DFT results

PBE gives Zr substituting for Nb in ScNbO4 (Pmc21) (1 in 4) a ΔE_sub of 0.21 eV.